crystal, space group, functional, result
BaMgZn2In2, P-3m1, r2SCAN meta-GGA, quadrupole asymmetry parameter for zinc 0.00; Zn quadrupolar coupling constant CQ (absolute value) 12.1 MHz; highest pure quadrupole resonance frequency of zinc 3.62 MHz; electric field gradient Vzz at In 10.7 ×10²¹ V/m²; quadrupole asymmetry parameter for indium 0.00; In quadrupolar coupling constant CQ (absolute value) 201 MHz
cubic Cl6CrCs2Na, No. 225, r²SCAN+U+rVV10, conduction-band effective mass 1.80 m0
tetragonal Ba2BiOSbSr2, No. 107, r²SCAN shifted to the HSE06 gap with spin–orbit coupling, ordinary refractive index at 589 nm 3.35; refractive index along the c axis at 589 nm 3.52
orthorhombic AgAu3Ba, No. 63, r2SCAN meta-GGA, "ε″ (interband, 3 eV) 7.3; ε″ (interband, 5 eV) 5.1"